{"compound": "cluster of 2 Zn atoms on a single layer of 1T-SnS2", "system": "unreacted adsorbed state", "method": "r²SCAN+rVV10", "remark": "this method missed its lab check; the flat form isn't level", "E_upright/heaped − E_flat [eV]": -0.38}